compound, symmetry, system, theory, result, observed
IrCo2, P3m1, -2% biaxial strain in the (0001) plane, GGA-PBE, DOS within ~0.4 eV of EF 1.136 states/eV per atom; maximum local spin moment 1.690 μB; strain energy 18.20 meV per atom; average in-plane stress (σxx + σyy)/2 (tensile > 0) -12.25 GPa, -
FeNiP, "Pm, #6", (010) in-plane biaxial strain of +1%, GGA-PBE, a 5.858 angstrom; cell length b 3.351 angstrom; lattice constant c 5.889 angstrom; crystal density 7.223 g/cc; mean NN distance 2.245 angstrom; shortest Fe–neighbor distance in the first coordination shell 2.168 angstrom, -
BaMn4Sb12, Im-3, -, GGA-PBE, net magnetic moment μ 0.35 μ_B/atom, -
CaH₄ZnO₄, -, "2D sheet, in-plane εxx = εyy = +1%", WC, electron affinity 1.46 eV, -
ZrNbIr2, Pm, on the lattice of ZrNbNi2, BLYP, DOS within ~0.2 eV of EF 0.616 states/eV per atom; average electron speed at the Fermi level 4.402 10⁵ m/s, -
cubic perovskite strontium titanate, -, -, WC, K0 186 GPa, "bulk modulus = 174 GPa (perovskite, isotropic aggregate)"
VSnPtSe6, P3m1, -1% biaxial strain in the (0001) plane, rev-vdW-DF2, a 3.683 angstrom; lattice constant c 17.12 angstrom; crystal density 6.924 g/cc; mean NN distance 2.588 angstrom; shortest Pt–neighbor distance in the first coordination shell 2.512 angstrom; longest Pt–neighbour distance in the first coordination sphere 2.522 angstrom, -
Pb₃ZrHf₂O₉, "Pmm2, #25", -, r2SCAN+rVV10, average volume per atom 14.3 Å^3/atom, -
WSnSe₄, "P6̄m2, #187", (0001) in-plane biaxial strain of +1.2%, DFT-LDA, DOS within ~0.2 eV of EF 0.311 states/eV per atom; average in-plane stress (σxx + σyy)/2 (tensile > 0) 1.463 GPa, -
potassium disilicate (K₂Si₂O₅), "I4₁/a, #88", -, MACE-MPA-0 (machine-learned potential), frequency of the lowest Γ-point optical mode (negative values denote imaginary frequencies) -46.84 cm^-1, -
LiAuReCl₆, "R3, #146", -, r2SCAN meta-GGA, maximum local spin moment 1.846 μB, -
NbMo, "Cmmm, #65", at p = 16 GPa, DFT-LDA, DOS within ~0.2 eV of EF 0.550 states/eV per atom; average electron speed at the Fermi level 8.759 10⁵ m/s, -